## GaPdRhMg in F-43m
HSE12s results
remark: without LO-TO splitting
highest zone-center phonon: 306 cm-1